Formula, Space group, Method, Remark, Formation energy [eV atom⁻¹]
CdSnMg2O4, Pmm2, LDA, doubtful: it includes the strain energy of another functional's geometry, -1.8